compound; symmetry; theory; result
KBaSbO4; I4mm; r2SCAN meta-GGA; "convex hull distance ΔE_hull 0.0 meV/atom; E_coh 4.58 eV/atom; mass density 5.52 g/cm3; formation energy E_f calculated with spin–orbit coupling (SOC) -2.177 eV/atom"
rhombohedral Y8AuGe3Te4; R-3m; r2SCAN+rVV10; "λ_dip (reflectance) 490 nm; reflectance at the dip 32 %"